Simulation summary

DD-PBE0 on HSE06 geometries gives Zn_Ga-Zn_Ga in alpha-gallium mononitride (charge 0, spin 1, about Cs symmetry, nucleus: Ga with 4 N at 1.93 to 1.95 Å, 1.93 Å from the atom with the most spin) (remark: probably depends on the cell's size; the sign means little, as η is near 1) a CQ(⁶⁹Ga) of 3.29 MHz.

DFT-HSE06 gives Ca_Ga-Cl_O in monoclinic gallium sesquioxide (charge +2, spin 1, on the Ga site with 4 O at a mean 1.84 Å and the O site with 3 Ga at a mean 1.91 Å, about C1 symmetry, nucleus: Ga with 6 O at 1.88 to 2.07 Å, 3.89 Å from the atom with the most spin) a CQ(⁶⁹Ga) of -28.1 MHz, an asymmetry parameter η of 0.77, a N↑ − N↓ in the atom's Voronoi cell of -0.011 electrons, a s-orbital spin population in the atom's PAW sphere of -0.006 electrons and a PAW-sphere p spin population of the atom of -0.009 electrons.